Simulation summary

CaAuBiSe$_{3}$ (P2$_{1}$/m), (100) slab, 15.1 Å film by PBEsol => EA 4.4 eV
Li3SmBi2 (P-3m1), (11-20) surface, 7.0 Å film by PBEsol => avg. NN distance r$_{NN}$ 2.843 angstrom, height difference between the highest and lowest nuclei in the film 4.926 angstrom, separation of the closest pair of atoms 2.741 angstrom
Sc$_{4}$Pd$_{2}$Ag (R$\bar{3}$m) by HSE06 => electronic density of states near the Fermi level (within about 0.2 eV) 0.597 states/eV per atom
MgCeNi$_{4}$ (F$\bar{4}$3m), Li at the Mg position, 1 in 8 by PBEsol => a 6.917 angstrom, average of the 16 shortest interatomic distances from the doping site 2.882 angstrom, change in cell volume per atom -0.404 %
Hf$_{9}$TiN$_{4}$ (P$\bar{1}$), close pair by r²SCAN-L => electronic density of states near the Fermi level (within about 0.4 eV) 0.562 states/eV per atom
Cs$_{2}$SbOF$_{5}$ (I4mm), (100) slab, 9.5 Å film by r²SCAN+D3(BJ) => calculated band gap 3.9 eV
Ga$_{3}$Al$_{4}$N$_{7}$ (R$\bar{3}$m) by HSE06 => a 2.906 angstrom, lattice constant c 49.85 angstrom
ZrTaRu (I4mm) by MACE-MPA-0 (machine-learned potential) => bulk modulus 190 GPa
FePd$_{3}$Cu (Cmcm) by HSE06 => electronic density of states near the Fermi level (within about 0.2 eV) 0.303 states/eV per atom, degree of spin polarisation around E$_{F}$ -31.22 %, largest local magnetic moment (spin contribution) 3.762 μB
ScNiGa$_{2}$ (Cmcm), (001) slab, 12.8 Å film by vdW-DF2 => work function 4.3 eV
LaPdNiGe$_{2}$ (P4/nmm), (100) slab, 8.4 Å film by SOGGA => E$_{surf}$ 1.4 J m-2
Pd3Pb2Se2 (R-3m), Sn substituting for Pb (6-fold site), 1 in 8 by rev-vdW-DF2 => electronic density of states near the Fermi level (within about 0.4 eV) 0.386 states/eV per atom